[PBEsol on r2SCAN+rVV10 geometries] rutile TiO2 supercell (8 formula units) with 1 Al substituting for Ti and 1 F for O, most stable configuration found, (110)-oriented film coherently strained on MoO2, P1 symmetry, ideal rutile axes with a ≤ b (remark: not checked against measurements): site-averaged aa component of the Al Born effective charge tensor = 3.40 e, average Z*_bb(Al) = 3.42 e, mean Z*_cc(Al) = 3.86 e, site-averaged aa component of the Ti Born effective charge tensor = 5.18 e, average Z*_bb(Ti) = 5.10 e, mean Z*_cc(Ti) = 6.79 e